Calculated properties

| Formula | Space group | Functional | Magnetic moment per atom [μB per atom] |
|---|---|---|---|
| Na6MgTiO4(N3)4 | P2/m | r2SCANh | 0.00 |
| ZrB | R-3m | PBE | 0.00 |
| Y4MnCr3O14 | R-3m | r2SCAN+U | 0.41 |
| Cs2LiAs7 | P21 | r2SCAN+rVV10 | 0.00 |